Simulation summary

formula, symmetry, system, theory, remark, top zone-centre optical mode [cm^-1]
ZnIn₄Sb₄S, R3m, -, DFT (PBEsol), without LO-TO splitting, 291
Na2LaTlI6, R3, at 3 GPa, r2SCAN+D4, without LO-TO splitting, 190
Ca₃GeO₅, P4̄3m, keeping the Sr₃GeO₅ lattice, BLYP, without LO-TO splitting, 635
SrZnP, C2/m, keeping the CaZnP lattice, PET-OMat-S (machine-learned potential), without LO-TO splitting, 292